Calculated properties

| formula | symmetry | theory | result |
|---|---|---|---|
| tetragonal Ba4PdP2 | I-42d, no. 122 | r2SCAN+rVV10 | vibrational free energy (50 K) 18 meV/atom; vibrational free energy (100 K) 10 meV/atom; vibrational free energy (200 K) -21 meV/atom; vibrational free energy (298 K) -64 meV/atom; vibrational free energy (600 K) -238 meV/atom; vibrational free energy (1000 K) -530 meV/atom |
| huntite-type neodymium aluminium borate | - | DFT-r2SCAN | highest phonon frequency 1472 cm-1; highest longitudinal phonon frequency at gamma 1472 cm-1; mean phonon frequency 580 cm-1; Debye temperature of the mean phonon frequency 1113 K; widest phonon gap 171 cm-1; zero point energy 107.9 meV/atom |